First-principles data

According to DFT (PBEsol), Zr_Rh× in ZrRhCuSi₂ [I4̄m2] (25-atom cell, μi = μi(pure element)) has an energy of formation of 2.29 eV.

According to MACE-MPA-0 (machine-learned potential), Cd₂OS [Cm] has a formation energy per atom of -0.85 eV atom⁻¹.

At the r2SCAN meta-GGA level, H_O (site 5 of 5) in B-type Y₂O₃ (1 of 18 replaced) shows a cell spin magnetic moment of 1 μ_B and a highest spin magnetic moment among all atomic sites of 0.039 μ_B.

At the HSE06 hybrid DFT level, Hf₄AuZnN₂ (112̄0) [P6̄m2] (slab thickness = 6.4 Å) (remark: doubtful: it includes the strain energy of another functional's geometry) shows a surface energy per unit area of 1.93 J/m^2.